Calculated properties

When the reaction As-As + HF → As-F + H-As of one molecule with one As-As bond in amorphous-phase As2Se3 (at one 2.46 Å bond picked as typical, with the attacked As bonded to 2 Se and 1 As, and the leaving As to 2 Se and 1 As at angles of 88° and 105° to the bond, at the transition state) is calculated with r²SCAN+rVV10 (remark: a learned potential made the glass; the highest of 2 saddles), the imaginary frequency ν‡ with the rest of the glass network frozen is 975 cm^-1, the distance of the leaving As from the As under attack is 2.44 Å, the distance of the molecule's fluorine atom from the attacked arsenic atom is 2.35 Å, the separation between the incoming molecule's F and the transferred H is 1.48 Å and the distance of the transferred hydrogen atom from the leaving arsenic atom is 1.60 Å.

When the reaction P-O + CH3OH → P-OCH3 + H-O of one molecule with one P-O bond in borophosphosilicate glass with three B and two P to 14 Si (modelled as Si28B6P4O75) (at one 1.57 Å bond picked as typical, with the attacked P bonded to 4 O, and the leaving O to 1 P and 1 Si at an angle of 123° to the bond, at the transition state) is calculated with r²SCAN+rVV10 (remark: the glass is a bond-switching model), the imaginary frequency ν‡ with the rest of the glass network frozen is 576 cm^-1, the P–O distance for the scissile bond (attacked to departing atom) is 1.93 Å, the distance of the molecule's oxygen atom from the attacked phosphorus atom is 1.78 Å, the separation between the incoming molecule's O and the transferred H is 1.12 Å and the distance of the transferred hydrogen atom from the leaving oxygen atom is 1.29 Å.